DFT results

compound & symmetry & case & method & remark & result \\
\hline
AlB$_6$As$_7$ & R3, rhombohedral & - & PBEsol & - & cell volume per atom 15 Å³/atom \\
PbZn3Se2Te2 & Pmm2 & on the lattice of CdZn3Se2Te2 & PBEsol & - & calculated E$_g$^dir 1.191 eV \\
NaCl-type HgTe & - & pressurized to 4 GPa & SCAN & - & density of states within about 0.2 eV of the Fermi energy 0.523 states/eV per atom; ⟨v$_F$⟩ 9.413 10⁵ m/s \\
barium lanthanum nitride (BaLaN) & P4/nmm, tetragonal & - & MS-B86bl & doubtful: it includes the strain energy of another functional's geometry & enthalpy of formation -0.7 eV/atom \\
intermetallic BaTiBi$_2$ & Cmcm, orthorhombic & - & AM05 & - & cell volume per atom 33 Å³/atom \\
Sn$_2$Ge$_2$SeTe$_3$ & Cm, monoclinic & - & PBE0 & - & calculated E$_g$^dir 1.091 eV \\
La2Mo2C3 & C2/m & - & PBEsol & - & cell volume per atom 16 Å³/atom \\
platinum tin selenide (PtSnSe$_3$) & P1, triclinic & P1 atomic arrangement & rev-vdW-DF2 & - & energy per atom referenced to the C2/m atomic arrangement 93.46 meV per atom \\